r²SCAN+rVV10 gives one Cr atom on free-standing monolayer 1T-ZrS2 with two S vacancies, one in each face and as close as they can be (remark: not checked against measurements; the empty opening is metastable) an out-of-plane migration barrier through the layer from the landing site of 1.48 eV.
HSE06-D3(BJ) on r²SCAN+rVV10 geometries predicts that a single H atom on pristine freestanding graphene (remark: r2SCAN+rVV10 missed the one such barrier measured; the atom probably desorbs more easily than it passes; partly strain, at r2SCAN+rVV10's lattice constant) has a sheet-crossing barrier E_b referenced to the landing site of 4.30 eV.
HSE06+rVV10 on r²SCAN+rVV10 geometries gives single Al atom on freestanding GaS monolayer with one S vacancy in the top S layer (remark: not checked against measurements; a trap on the path costs more to leave; from below, a trap on the path costs more to leave) a permeation barrier through the sheet from the upper side, relative to the adsorption site where the atom lands of 1.83 eV and a ΔE‡ for upward passage through the sheet, relative to the landing site on the lower face of 1.61 eV.
rev-vdW-DF2 on r²SCAN+rVV10 geometries predicts that one Ir atom on suspended single-layer 1H-WSe₂ with two adjacent Se2 double vacancies, each an empty column (remark: not checked against measurements; the top is a crossing of two electronic states; assumes that the spin changes freely; leaving the opening costs more) has an out-of-plane migration barrier through the layer from the landing site of 0.05 eV and an energy barrier for passing through the monolayer from its lowest-energy site of 0.43 eV.
RPBE on r²SCAN+rVV10 geometries predicts that one Na atom on free-standing pristine monolayer 1H-MoS2, at 2% biaxial tension (remark: not checked against measurements) has an out-of-plane migration barrier through the layer from the landing site of 6.93 eV.
RPBE on r²SCAN+rVV10 geometries gives one Ta atom on free-standing monolayer 1H-WSe2 with a vacancy of one W and three of its Se neighbours (cut from the upper face) (remark: not checked against measurements; leaving the opening costs more; this method shows no barrier at that structure) a permeation barrier through the sheet from the upper side, relative to the adsorption site where the atom lands of -0.04 eV.
HSE06+rVV10 on r²SCAN+rVV10 geometries predicts that one Mg atom on free-standing monolayer 1T-SnS2 with one S vacancy in the upper face (remark: not checked against measurements; a trap on the path costs more to leave; from below, a trap on the path costs more to leave) has a permeation barrier through the sheet from the upper side, relative to the adsorption site where the atom lands of 0.78 eV and a ΔE‡ for upward passage through the sheet, relative to the landing site on the lower face of 1.36 eV.
HSE06+rVV10 on r²SCAN+rVV10 geometries predicts that one Ni atom on a free-standing octahedral (1T) PtS₂ monolayer missing one S atom from its upper face (remark: not checked against measurements; assumes that the spin changes freely) has a permeation barrier through the sheet from the upper side, relative to the adsorption site where the atom lands of 2.40 eV and a ΔE‡ for upward passage through the sheet, relative to the landing site on the lower face of 1.60 eV.
r²SCAN+rVV10 gives one Ag atom on free-standing monolayer 1H-WS2 with two neighbouring S vacancies in the upper face (remark: not checked against measurements) a permeation barrier through the sheet from the upper side, relative to the adsorption site where the atom lands of 6.03 eV and a ΔE‡ for upward passage through the sheet, relative to the landing site on the lower face of 4.59 eV.
RPBE on r²SCAN+rVV10 geometries gives one Co atom on free-standing monolayer InSe with one Se vacancy in the upper face (remark: not checked against measurements; from below, a trap on the path costs more to leave) a permeation barrier through the sheet from the upper side, relative to the adsorption site where the atom lands of 0.80 eV and a ΔE‡ for upward passage through the sheet, relative to the landing site on the lower face of 0.43 eV.
HSE06+rVV10 on r²SCAN+rVV10 geometries predicts that one Au atom on free-standing pristine monolayer 1H-WSe2 (remark: not checked against measurements) has an out-of-plane migration barrier through the layer from the landing site of 4.18 eV.
rev-vdW-DF2 on r²SCAN+rVV10 geometries predicts that Au/1H-WS₂ free-standing monolayer with two adjacent top-face S monovacancies (one Au atom) (remark: not checked against measurements) has a permeation barrier through the sheet from the upper side, relative to the adsorption site where the atom lands of 5.68 eV and a ΔE‡ for upward passage through the sheet, relative to the landing site on the lower face of 3.75 eV.
RPBE on r²SCAN+rVV10 geometries predicts that one Ag atom on free-standing graphene with a divacancy whose 4 rim atoms are replaced by O (remark: not checked against measurements) has an out-of-plane migration barrier through the layer from the landing site of 2.27 eV.
HSE06+rVV10 on r²SCAN+rVV10 geometries gives one Ru atom on suspended single-layer 1H-WSe₂ with two adjacent Se2 double vacancies, each an empty column (remark: not checked against measurements; assumes that the spin changes freely; leaving the opening costs more) an out-of-plane migration barrier through the layer from the landing site of 0.29 eV.
r²SCAN+rVV10 on rev-vdW-DF2 geometries gives one Zr atom on a free-standing 1H-NbS₂ monolayer with a top-bottom S vacancy pair at the closest possible separation (remark: not checked against measurements; noisy, as this method makes the sheet falsely magnetic) an out-of-plane migration barrier through the layer from the landing site of 1.90 eV.
RPBE on r²SCAN+rVV10 geometries gives a single Bi atom adsorbed on unsupported monolayer h-BN with an O-substituted B vacancy (3 rim sites occupied by O) (remark: not checked against measurements; assumes that the spin changes freely) an out-of-plane migration barrier through the layer from the landing site of 5.78 eV.
r²SCAN+rVV10 gives one Ta adatom on free-standing monolayer 1H-MoS₂ carrying a columnar O double substitution of S (remark: not checked against measurements) an out-of-plane migration barrier through the layer from the landing site of 1.79 eV.
HSE06+rVV10 on r²SCAN+rVV10 geometries gives single Na atom on free-standing monolayer 1H-WS₂ with a single W vacancy (remark: not checked against measurements; leaving the opening costs more) an out-of-plane migration barrier through the layer from the landing site of 0.97 eV.
r²SCAN+rVV10 predicts that single Ir adatom on a free-standing pristine GaSe monolayer (remark: not checked against measurements; may not be converged; a trap on the path costs more to leave; assumes that the spin changes freely; this method shows no barrier at that structure) has an out-of-plane migration barrier through the layer from the landing site of -0.03 eV.
rev-vdW-DF2 on r²SCAN+rVV10 geometries predicts that free-standing h-BN monolayer with one hexagonal ring removed and its 6 rim atoms each terminated with one H, plus one Mo adatom (remark: not checked against measurements; the top is a crossing of two electronic states; a trap on the path costs more to leave; assumes that the spin changes freely) has an out-of-plane migration barrier through the layer from the landing site of 0.26 eV.
r²SCAN+rVV10 gives one Mo atom on suspended single-layer 1H-MoSe₂ with two adjacent Se2 double vacancies, each an empty column (remark: not checked against measurements; leaving the opening costs more) an out-of-plane migration barrier through the layer from the landing site of 0.92 eV.
r²SCAN+rVV10 gives single Ni atom on freestanding pristine monolayer 1H-MoSe₂ (remark: not checked against measurements) an out-of-plane migration barrier through the layer from the landing site of 1.43 eV.
rev-vdW-DF2 on r²SCAN+rVV10 geometries gives one Mn atom on free-standing monolayer 1H-MoSe2 with one Se vacancy in the upper face (remark: not checked against measurements; assumes that the spin changes freely) a permeation barrier through the sheet from the upper side, relative to the adsorption site where the atom lands of 2.46 eV and a ΔE‡ for upward passage through the sheet, relative to the landing site on the lower face of 0.09 eV.
r²SCAN+rVV10 predicts that free-standing defect-free H-phase MoS₂ monolayer with one Mo adatom, at 2% biaxial tensile strain (remark: not checked against measurements; a trap on the path costs more to leave; assumes that the spin changes freely) has an out-of-plane migration barrier through the layer from the landing site of 1.16 eV.